When a C atom (bonded to 3 C) of intact adsorbed benzaldehyde on monoclinic ZrO2(-111) hydroxylated to 4.5 bridged OH groups/nm² (θ = 0.75 nm⁻²) is calculated with PBEsol ΔSCF on r²SCAN+rVV10 geometries (remark: not checked against measurements; a bond of the surface opens), the core-level C 1s binding-energy shift (relative to C bonded to 3 C in gaseous benzaldehyde) is -1.28 eV.
When the Si(OCH3)4···Br pre-reaction complex for gas-phase abstraction leading to Si(OCH2)(OCH3)3 + HBr (S = 1/2) is calculated with PBE0-D3(BJ)//ωB97X-D3(BJ) (remark: not checked against measurements), the ΔH(298 K) relative to separated reactants is -15.7 kJ/mol.
We ran HISS on an interface-near V_Si beneath pseudomorphically strained Ge on Si(001) (0.7 Å into the Si from interface 1, at a site bonded to 2 Ge + 2 Si, Fermi level at the VBM of Ge, against Si) (remark: one site in one model; a nearby site is lower; a lower state of another sort isn't counted; not checked against measurements) and found that its E_f (q = 0) is 4.04 eV, its E_f (q = -1) is 3.99 eV and its E_f (q = -2) is 4.35 eV.
When the reaction Si-O + HCl → Si-Cl + H-O of one molecule with one Si-O bond in amorphous La2Si2O7 (at one 1.69 Å bond picked as typical, with the attacked Si bonded to 4 O, and the leaving O to 2 Si and 1 La at angles of 90° and 135° to the bond, in the product) is calculated with r²SCAN+rVV10 (remark: a learned potential made the glass; other bonds change too), the Bader effective charge of the Si being attacked is 3.14 e, the AIM charge on the departing oxygen atom is -1.48 e, the atoms-in-molecules (AIM) net charge of the molecule's chlorine is -0.77 e and the q_Bader(transferred H) is 0.63 e.
We ran r²SCAN on r²SCAN+rVV10 geometries on a surface Si atom (bonded to 3 Co and 2 Si, and to In of the adsorbate; level with the adsorbate-free surface's top heavy atom; one of 2 alike) beside reacted InMe3 (split into CH3In (on Co and Si), CH3 (on Co and Si) and CH3 (on Si)) on pristine CoSi2(111) terminated by a complete Si–Co–Si triple layer (θ = 0.91 nm⁻²) (remark: other products may be lower) and found that its ground-state Bader charge of Si is 0.35 e and its Si Bader charge (core-hole state, incl. hole charge) is -0.54 e.
When Mg on Si's site next to vanadium (V, which isn't a vacancy) on Si's site in 4H-SiC (space group P63mc) (4H polytype, charge +1, spin 1, on the hexagonal site of Si and the quasi-cubic site of Si, about Cs symmetry, nucleus: C with 3 Si at 1.84 to 1.86 Å and 1 Mg at 2.13 Å, with the most spin, mean of 2 alike) is calculated with r²SCAN on HSE06 geometries (remark: in a test radical the isotropic part was over 25% off the all-electron value), the ¹³C isotropic hyperfine parameter a_iso is 29.7 MHz and the dipolar part of the ¹³C hyperfine interaction, (A∥ − A_iso)/2 is 20.1 MHz.
When the P6₃mc phase of GaN with 1.39% of its gallium atoms replaced by scandium (6.1×10²⁰ cm⁻³) (without spin-orbit coupling, periodic arrangement of neutral dopant atoms, undoped bulk r2SCAN cell dimensions) is calculated with LAK on r²SCAN geometries (remark: the same calculation in HSE06 missed its lab check), the theoretical change in Eg with doping (host-like valence edge to host-like conduction edge) is 0.057 eV.
When the reaction Al(Me-amd)I* → Al(Me-amd)* + I* on Al/Cu-terminated η2-CuAl(001) (axes b < c < a) (Me-amd: N,N'-dimethylacetamidinate) is calculated with rev-vdW-DF2 (remark: the saddle has no imaginary mode on a rigid slab), the TS Al···I distance (bond cleavage) is 4.04 Å, the net adsorbate charge at the transition state from Bader analysis is -1.62 e and the zero-point energy correction to the forward activation energy is -0.03 eV.
We ran r2SCAN meta-GGA on Lu-doped monoclinic Hf0.5Zr0.5O2 (P21/c) with Lu on 6.25% of cation sites and charge-compensating vacancies on 1.56% of O sites (coherent with the (111) plane of the polar phase at 0% biaxial strain, in its own most stable orientation, one SQS supercell (Hf15Zr15Lu2O63)) (remark: not checked against measurements; the monoclinic phase is strongly distorted) and found that its energy relative to the polar orthorhombic Pca2_1 film is 23.6 meV per formula unit.
We ran r2SCAN meta-GGA on the point defect Ba_Li in ferroelectric lithium niobate (space group R3c) and found that its QTAIM charge of the Ba atom with the defect in the +1 charge state is 1.51 e.
When an O vacancy capturing one H in amorphous In-Si-O (In:Si = 14:1) (site average) is calculated with r2SCAN meta-GGA (remark: a learned potential made the glass; not checked against measurements; in r2SCAN it would probably ionise first at some sites), the easiest single-hop barrier for conversion of metal-bound hydrogen to hydroxyl, charge state +1 is 1.05 eV and the easiest single-hop barrier for hydrogen migration among the metal cations, charge state +1 is 1.56 eV.
We ran r²SCAN on r²SCAN+rVV10 geometries on an O atom (bonded to 2 O) of intact adsorbed O3 on bare β-Si3N4(10-10) (coverage 0.76 per nm²) (remark: a bond of the surface opens) and found that its ground-state Bader charge of O is -0.07 e.
We ran r2SCAN meta-GGA on the point defect N_B in c-boron nitride (q = 0, C3v) and found that its mean N–N distance (defect N to 3 neighbours) is 1.440 Å and its net integrated spin magnetization is 0 μB.
When an O atom (bonded to 3 In and 1 Ga; 3.69 Å from the defect) at an O vacancy holding one H (charge -1; as H on metal; the missing O was bonded to 1 In and 2 Ga; nearest metals In at 1.5 Å, Ga at 2.1 Å, Ga at 2.1 Å, In at 3.2 Å and Ga at 3.4 Å) in amorphous In-Ga mixed oxide with a molar In-to-Ga ratio of 2:1 is calculated with r2SCAN meta-GGA (remark: not checked against measurements; a learned potential made the glass; the structure isn't a minimum in HSE06; it may ionize in a larger cell; metals trap two of the electrons, and in HSE06 such forms are almost never as stable as charge +1; without the cell's charged background, about 0.2 eV higher per unit of positive charge; with the core hole its sign may differ), the initial-state contribution to the O 1s binding energy shift from the average over O atoms in the defect-free film is 0.26 eV and the initial-state ΔBE(O 1s) vs. the same atom without the defect is -0.11 eV.
We ran LAK on r²SCAN geometries on a Zn atom (bonded to 4 O; 3.20 Å from the defect) at interstitial H (charge +1; as a hydroxyl; nearest metals Ga at 2.4 Å, Zn at 2.6 Å, Zn at 2.6 Å, Ga at 2.6 Å and Zn at 2.7 Å) in amorphous Ga-Zn mixed oxide with a molar Ga-to-Zn ratio of 1:1 (remark: such values missed their lab check; a learned potential made the glass) and found that its ⁶⁷Zn C_Q is 22.4 MHz.
We ran r2SCAN meta-GGA on migration of the C interstitial in zirconium silicate (ZrSiO4) (space group I4_1/amd) (path: the lowest for long-range travel along one line, charge -2) (remark: a rival form or path lies close; not checked against measurements) and found that its migration energy Em at ΔV/V0 = -1.5% (hydrostatic) is 1.399 eV, its migration energy Em at ΔV/V0 = +1.5% (hydrostatic) is 1.764 eV, its Em at -2% biaxial (001) in-plane strain is 1.018 eV, its Em at +2% biaxial (001) in-plane strain is 2.090 eV, its activation energy for migration in the most favorable orientation, uniaxially stressed along [100] to -1% strain is 1.397 eV and its activation energy for migration in the most favorable orientation, uniaxially stressed along [100] to +1% strain is 1.656 eV.
When polar orthorhombic (Pca21) Hf0.25Zr0.75O2 with Al on 6.25% of the cation sites and compensating vacancies on 1.56% of the O sites (stress-free, one quasi-random Zr23Hf7Al2O63 cell, uniform polarization reversal with oxygen crossing the cation planes, through Pbcm) is calculated with DFT (PBEsol) (remark: the same calculation in r2SCAN+rVV10 missed its lab check; real films switch at far lower fields), the intrinsic switching field from the maximum slope of the energy path, forward is 16.9 MV/cm and the backward intrinsic coercive field (maximum-slope estimate from the switching path) is 14.0 MV/cm.
We ran PBEsol + defect scattering theory on one excess Nb atom in triniobium aluminide (Nb3Al) (space group Pm-3n) (having replaced one Al by kick-out, that Al pushed off its site) (remark: not checked against measurements; the lattice has imaginary phonons in one or more functionals; may not be converged with the cell's size; less reliable, as a host atom has left its site; may depend on the cell's size) and found that its dρ_0/dc (c → 0) is 71.8 μΩ cm per at.%.
We ran rev-vdW-DF2//r²SCAN+rVV10 on the etch step *Zn + *SH + HCl(g) + H2O(g) → *Zn-Cl + H2O(g) + H2S(g) (HCl turning SH into H2S, with H2O as the proton's relay) on zinc-blende ZnS(110) with one H2S per top Zn, two thirds intact and one third split into SH and H (in-plane supercell area: 1.22 nm2) (remark: not checked against measurements; the reference surface relaxed to a lower form) and found that its ΔEco-ads of the two molecules prior to reaction (negative means binding) is -0.68 eV, its reaction energy ΔE = E(separated products) − E(separated reactants) is -0.35 eV, its overall reaction energy at the most favorable site found, separated reactants to separated products is -0.36 eV and its reaction energy from the separated reactants to the adsorbed products, before desorption is -0.30 eV.
We ran r2SCAN meta-GGA on the point defect Sb_Zr in zirconium disilicide (ZrSi2) (space group Cmcm) (remark: not checked against measurements) and found that its Sb impurity formation energy, referenced to bulk Sb and bulk Zr is 5.37 eV.
We ran harmonic transition-state theory on rev-vdW-DF2 on the surface reaction Al(CH3)3_ads → Al(CH3)2_ads + CH3_ads over Pt(111) (remark: this method missed its lab check on barriers; a bond is so stretched that an adsorbate may be little more than its pieces; a reactant or product has no intact minimum; further bonds break past the saddle) and found that its log₁₀ of the forward rate constant kf (s⁻¹) at 200 °C is 12.0, its log₁₀ of the forward rate constant kf (s⁻¹) at 300 °C is 12.1 and its log₁₀ of the forward rate constant kf (s⁻¹) at 400 °C is 12.2.
We ran ωB97X-D3(BJ) on the gas-phase reaction Mo(N(CH3)2)4 + Si(NH2)4 → Mo(NHSi(NH2)3)(N(CH3)2)3 + HN(CH3)2 (second reactant: a molecular model of an amino group; surface modeled: silicon nitride) and found that its distance between the Mo and N atoms of the reacting bond in the first reactant is 1.93 Å, its Mayer bond order in reactant 1 of the Mo–N bond involved in the reaction is 0.96, its Mo partial charge in the first reactant (Hirshfeld scheme) is 0.64 e, its bond distance d(H–N) (reactant 2, reacting bond) is 1.01 Å and its MBO(H–N) for the reacting bond in the second reactant is 0.95.
We ran PBEsol on HSE06 geometries on the point defect Al_Ge in quartz-type germanium dioxide (charge +1, spin 1, about C2 symmetry, nucleus: O with 2 Ge at 1.72 to 1.76 Å, 2.74 Å from the atom with the most spin, mean of 2 alike) and found that its Fermi contact hyperfine coupling a_iso of ¹⁷O is -1.09 MHz, its anisotropic part b of the ¹⁷O hyperfine interaction (A∥ = a_iso + 2b) is -6.23 MHz, its ¹⁷O quadrupole coupling constant is -6.76 MHz and its net spin within the atom's Voronoi cell is 0.077 electrons.
When wurtzite-structure GaN containing 8.33 at.% calcium and 8.33 at.% hafnium relative to total cations ((0001) thin film, in-plane biaxial strain +2%, one Ga40Ca4Hf4N48 quasirandom supercell, homogeneous ferroelectric switching along the path through the planar h-BN-like configuration) is calculated with r²SCAN+rVV10 (remark: this method missed its lab check; real films switch at far lower fields), the intrinsic switching field from the maximum slope of the energy path, forward is 28.4 MV/cm and the backward intrinsic coercive field (maximum-slope estimate from the switching path) is 27.6 MV/cm.
When a free-standing (101) slab of tetragonal (P42/nmc) Hf0.5Zr0.5O2 with 6 cation layers (indexed on a 3.6 × 3.6 × 5.2 Å cell, Hf and Zr in alternate planes, with 2 H2O taken up on each face, doped with 1 Si for Hf per 45 Å² cell, dopants in the middle layers) is calculated with LDA on r²SCAN+rVV10 geometries (remark: not checked against measurements; sensitive to the arrangement of H; its sign can depend on which middle layer the dopants took), the dopant-induced change in the vacuum energy difference across the slab (surface with higher E_vac before doping minus the opposite surface) is -0.07 eV.
When the reaction HfHCp(NH)Cl* → HfH(NH)Cl* + (Cp)* on Hf/N-terminated HfN(100) is calculated with harmonic transition-state theory on rev-vdW-DF2 (remark: this method missed its lab check on barriers; a much lower path may exist), the log₁₀ of the forward rate constant kf (s⁻¹) at 200 °C is -3.2, the log₁₀ of the forward rate constant kf (s⁻¹) at 300 °C is -0.3, the log₁₀ of the forward rate constant kf (s⁻¹) at 400 °C is 1.7 and the log10 of the reverse rate constant in s⁻¹ at 300 °C, per site at unit coverages is 2.4.
We ran r²SCAN with HSE06 band edges on the point defect Ba_Ti in cubic strontium titanate (space group Pm-3m) (optimal growth conditions for doping, Ba at -4.87 eV and Ti at -8.87 eV on a chemical-potential scale where the pure elements are 0) (remark: not converged with the cell's size; not checked against measurements) and found that its defect formation energy at the valence band maximum (q = 0) is 5.65 eV, its defect formation energy at the valence band maximum (q = -1) is 7.35 eV, its defect formation energy at the valence band maximum (q = -2) is 8.60 eV and its formation energy with the Fermi level at midgap is 5.27 eV.
When intact adsorbed Sn(NMe2)4 on fluorinated (-111) face of monoclinic-phase HfO2 carrying 18.3 fluorine atoms per square nanometer (θ = 0.76 nm⁻²) is calculated with r²SCAN on r²SCAN+rVV10 geometries (remark: the surface is metastable, as it has a lower form; a bond of the surface opens), the ΔVL on adsorption with respect to the adsorbate-free substrate is -2.66 eV.
When an ordered monolayer of the amine C18H39N (R-NH2 → RNH2*, R = octadecyl) on bare Ag(111) (3.97 molecules per nm², 2 per cell) is calculated with r²SCAN+rVV10 on rev-vdW-DF2 geometries (remark: not checked against measurements), the work function of the unfunctionalized surface is 4.55 eV.
When an In atom (bonded to 5 O; 3.54 Å from the defect) at an O vacancy holding two H (charge 0; as two H on metals; the missing O was bonded to 1 In, 1 Ga and 1 Zn; nearest metals Ga at 1.7 Å, Zn at 2.1 Å, In at 2.2 Å, Zn at 3.4 Å and Ga at 3.5 Å) in a-In–Ga–Zn–O with cation ratio In:Ga:Zn = 2:1:2 is calculated with r2SCAN meta-GGA (remark: such values missed their lab check, which had only other elements; a learned potential made the glass), the ¹¹⁵In quadrupolar coupling constant C_Q is -282 MHz and the electric field gradient asymmetry parameter is 0.43.
When Co(acac)2 adsorbed on Co/Si-terminated CoSi(100) precovered with 2.6 N(CH3)2 per nm² (1.56 nm² cell, acac: acetylacetonate) is calculated with RPBE//rev-vdW-DF2 (remark: the same calculation in rev-vdW-DF2 missed its lab check on clean surfaces), the adsorption energy E_ads (negative = bound) is 1.66 eV and the E_ads − E_ads(clean surface), positive if weaker is 1.89 eV.
We ran ωB97M-V//ωB97X-D3(BJ) on the gas-phase abstraction Al(CH3CH(CH3)O)(CH3)2 + NH2 → Al(CH3CH(CH2)O)(CH3)2 + NH3 (remark: this method missed its lab check on activation energies; the saddle lies below the separated products) and found that its ΔH‡ (298 K, doublet path, vs. separated reactants) is -52.2 kJ/mol.